DFT results

Compound	Space group	System	Method	Remark	Result
Mo	Im-3m	cleavage through a sheet of Re on Mo sites in the (100) plane, 2.52 Re per nm² or 1 per 4 primitive cells of the plane, neutral cell, cut between atomic planes 1.58 Å apart	r²SCAN	r2SCAN probably overstates the clean faces' magnetism	unrelaxed cleavage energy at full separation 7.677 J m⁻²
Rh	Fm-3m	cleavage through a sheet of interstitial H in the (111) plane, 15.99 H per nm² or 1 per primitive cell of the plane, neutral cell, cut between atomic planes 2.19 Å apart	r²SCAN	-	rigid-body separation energy E_sep at a crack opening of 0.25 Å 0.347 J m⁻²; rigid-body separation energy E_sep at a crack opening of 0.45 Å 0.835 J m⁻²; rigid-body separation energy E_sep at a crack opening of 0.65 Å 1.323 J m⁻²; rigid-body separation energy E_sep at a crack opening of 0.9 Å 1.833 J m⁻²; rigid-body separation energy E_sep at a crack opening of 1.4 Å 2.466 J m⁻²; rigid-body separation energy E_sep at a crack opening of 2.2 Å 2.870 J m⁻²
Ru	P63/mmc	cleavage through a sheet of Co on Ru sites in the (0001) plane, 7.9 Co per nm² or 1 per 2 primitive cells of the plane, neutral cell, cut between atomic planes 2.13 Å apart	r²SCAN	-	rigid-body separation energy E_sep at a crack opening of 2.2 Å 4.899 J m⁻²; unrelaxed cleavage energy at full separation 5.377 J m⁻²
SiC	P63mc	cleavage on the (11-20) plane, 4H polytype, cut between atomic planes 1.54 Å apart, with Si and C outermost on both sides	r²SCAN	-	rigid-body separation energy E_sep at a crack opening of 1.05 Å 4.896 J m⁻²; rigid-body separation energy E_sep at a crack opening of 1.4 Å 6.120 J m⁻²; rigid-body separation energy E_sep at a crack opening of 1.9 Å 7.027 J m⁻²; rigid-body separation energy E_sep at a crack opening of 2.6 Å 7.467 J m⁻²; rigid-body separation energy E_sep at a crack opening of 3.6 Å 7.620 J m⁻²; unrelaxed cleavage energy at full separation 7.660 J m⁻²